Calculated properties

Crystal & Space group & Method & Atomic volume [Å3/atom] \\
\hline
V2O3F & Pc & r2SCAN+U & 9.6 \\
cubic perovskite cesium strontium trifluoride & - & DFT (r2SCAN) & 21.6 \\
RbAc2CuSe4 & Cmcm & r2SCAN+rVV10 & 31.3 \\
BaSnSiS4 & Ama2 & DFT (PBE) & 27.6 \\